Computed values

Sr4TaTi3O12 (space group Im-3m), neutral O interstitial, 40-atom cell; HSE06; DOS within ~0.4 eV of EF 0.000 states/eV per atom
Pt3ZrMg2 (space group P-3m1, trigonal), Cd_Mg defect (site 3 of 3), 1-in-12 replacement; vdW-DF2; DOS within ~0.4 eV of EF 0.495 states/eV per atom
Zr3Hf4C2N5 (space group Cm, monoclinic), B_C defect (next to 3 Hf and 3 Zr), 1-in-6 replacement; PBEsol; DOS within ~0.4 eV of EF 0.265 states/eV per atom
AlTa3B8 (space group P6/mmm, hexagonal), Cl_B defect (site 1 of 2), 4.17% Cl substitution; v2-sregTM; DOS within ~0.4 eV of EF 0.210 states/eV per atom
Ga3ZnTi2 (space group P2/m, monoclinic); PBEsol; DOS within ~0.4 eV of EF 0.442 states/eV per atom
Nb6C5N (space group P-31m, trigonal); PBEsol; DOS within ~0.4 eV of EF 0.428 states/eV per atom; Voigt–Reuss–Hill shear modulus 143.9 GPa; Young's modulus (Voigt–Reuss–Hill average) 375.4 GPa; elastic stiffness coefficient c11 570.1 GPa; elastic stiffness coefficient c12 182.8 GPa; elastic stiffness coefficient c13 194.3 GPa
fluorite-type platinum dialuminide, vanadium substituting for Pt, 1-in-8 replacement; SCAN; DOS within ~0.4 eV of EF 0.410 states/eV per atom; electron spin polarization in an energy window around EF -2.10 %; total magnetization of the cell 4.446 Bohr magnetons; max. atomic spin moment ms 2.899 Bohr magnetons
Pd5ScSi (space group P4/mmm, tetragonal), neutral Sc_i defect, 28-atom supercell; HSE06; DOS within ~0.4 eV of EF 0.133 states/eV per atom
delta-AuSn (space group P63/mmc), Na substituting for Sn, 1 in 16; PBEsol; DOS within ~0.4 eV of EF 0.344 states/eV per atom
V4MgO10 (space group Amm2, orthorhombic), Cr_V defect (8-fold site), 12.5% Cr substitution; MS-B86bl; DOS within ~0.4 eV of EF 0.168 states/eV per atom; electron spin polarization in an energy window around EF 86.99 %; total magnetization of the cell 5 Bohr magnetons; max. atomic spin moment ms 1.176 Bohr magnetons
Au3Pd9La6Si2Sb10 (space group P2, monoclinic), dopants on mutually distant sites; mBEEF; DOS within ~0.4 eV of EF 0.357 states/eV per atom
VNi2S4 (space group Imma, orthorhombic), In_Ni defect (4-fold site), 1-in-8 replacement; LDA; DOS within ~0.4 eV of EF 0.591 states/eV per atom; total magnetization of the cell 0.001 Bohr magnetons; max. atomic spin moment ms 0.003 Bohr magnetons